Calculated properties

| formula | symmetry | system | functional | remark | result |
|---|---|---|---|---|---|
| LiCdPTe4 | I-4, no. 82 | -2.4% [110] uniaxial strain, lateral dimensions fixed | r2SCAN | without LO-TO splitting | highest Γ-point phonon frequency 357 cm^-1 |
| BaZn2O3 | Immm | - | PBEsol | - | electron band mass 0.29 m_e |
| calcium nitride | P-3m1, no. 164 | (10-10) plane strained biaxially by -2.4% | HSE06 | without LO-TO splitting | highest Γ-point phonon frequency 433 cm^-1 |
| LuCoSi | P4/nmm, no. 129 | - | HSE06 | - | DOS within ~0.2 eV of EF 0.287 states/eV per atom; shear modulus (VRH average) 82.27 GPa; Young's modulus E in the Hill approximation 199.0 GPa; elastic stiffness constant C11 239.9 GPa; elastic stiffness constant C12 64.36 GPa; elastic stiffness constant C13 75.17 GPa |
| aluminium sulfide | Cc, no. 9 | - | r2SCAN | - | mean atomic volume 21.8 Å^3/atom |
| Mg3CdO4 | Imm2, no. 44 | - | PBEsol | - | lowest q = 0 optical phonon frequency ν_opt (minus sign if imaginary) 122.5 cm^-1; direction-averaged optical dielectric constant 3.590; zero-frequency electronic refractive index (directional average) 1.895 |
| LiO2Cl | C2/c | - | DD-r²SCANH | - | calculated Eg (direct) 6.053 eV |
| Mg4STe3 | Cm, no. 8 | biaxially strained by +2% in the (001) plane, cell otherwise fixed | LDA | - | total energy per atom referenced to zero strain 6.816 meV atom⁻¹; mean in-plane stress σ∥ (positive = tensile) 1.749 GPa |
| TaNbCN | R3m, no. 160 | - | r2SCAN | - | DOS within ~0.2 eV of EF 0.266 states/eV per atom; average Fermi velocity 8.171 10⁵ m/s; Drude ħω_p (rms average over x, y and z) 6.972 eV; ħω_p,ab 7.983 eV; c-axis Drude plasma frequency 4.288 eV; (ρλ)_avg over directions 8.871 10⁻¹⁶ Ω m² |
| GaAl3N4 | C2/m, no. 12 | (001) plane strained biaxially by -1.5% | r2SCAN | - | total energy per atom referenced to zero strain 7.405 meV atom⁻¹; mean in-plane stress σ∥ (positive = tensile) -9.307 GPa |
| wolframite-type InVO4 | P2/c | - | optB88-vdW | - | calculated Eg (direct) 1.662 eV |
| V3Mo3Ge2Si | P-62m, no. 189 | - | r2SCAN | - | resistivity ρ at 300 K 120.7 μΩ cm |
| Ag4TiTe3S | Cm, no. 8 | - | HSE06 | - | calculated VBM–CBM gap 1.63 eV |
| Sr4Sb2O | I4mm, no. 107 | (001) plane strained biaxially by +2.4% | r2SCAN | - | total energy per atom referenced to zero strain 9.580 meV atom⁻¹; mean in-plane stress σ∥ (positive = tensile) 2.048 GPa |
| Sc2YAl2N5 | R3m, no. 160 | (0001) plane strained biaxially by +3% | HISS | - | calculated VBM–CBM gap 1.79 eV |
| Sc2S2Se | Immm, no. 71 | - | HSEsol | - | calculated Eg (direct) 2.526 eV |